DFT results

C$_{17}$H$_{16}$O$_3$ (P2$_1$) by r2SCAN+rVV10 shifted to the HSE06 gap => refractive index n for 589 nm light polarised nearly normal to the b–c plane 1.67, b-axis refractive index at 589 nm 1.92, refractive index at 589 nm at 6° to the c axis 2.36
Sr$_3$PbC$_4$O$_{12}$ (R32) by r2SCAN shifted to the HSE06 gap with spin–orbit coupling => real part of the refractive index at 589 nm with the electric field perpendicular to c 1.76, refractive index along the c axis at 589 nm 1.59
YAg(SeO4)2 (R-3) by r2SCAN shifted to the HSE06 gap => real part of the refractive index at 589 nm with the electric field perpendicular to c 1.80, refractive index along the c axis at 589 nm 1.83
HgMg$_2$Se$_3$ (Cc) by r2SCAN+rVV10 shifted to the HSE06 gap => b-axis refractive index at 589 nm 2.59, real part of the refractive index at 589 nm with the electric field 10° off the a axis 2.60, refractive index at 589 nm at 30° to the c axis 2.66
SnTiTe$_6$ (C2/m) by r2SCAN+rVV10 shifted to the HSE06 gap => b-axis refractive index at 589 nm 3.47, refractive index at 589 nm at 12° to the c axis 4.54, real part of the refractive index at 589 nm with the electric field 27° off the a axis 4.18
C$_{12}$H$_{12}$BF$_2$N$_3$O (P$\bar{1}$) by r2SCAN+rVV10 shifted to the HSE06 gap => refractive index at 589 nm at 11° to the c axis 1.52, index of refraction at 589 nm for light polarized almost perpendicular to the ac-plane 1.92, real part of the refractive index at 589 nm with the electric field 29° off the a axis 2.22
CaFeSiO$_4$·H$_2$O (Cc) by r2SCAN+U shifted to the HSE06 gap => real part of the refractive index at 589 nm with the electric field 30° off the a axis 1.70, b-axis refractive index at 589 nm 1.71, refractive index at 589 nm at 43° to the c axis 1.71
RhY$_2$Na$_3$O$_6$ (C2/m) by r2SCAN shifted to the HSE06 gap => RI (λ = 589 nm, ⊥ ab plane) 1.90, a-axis refractive index at 589 nm 2.04, b-axis refractive index at 589 nm 2.04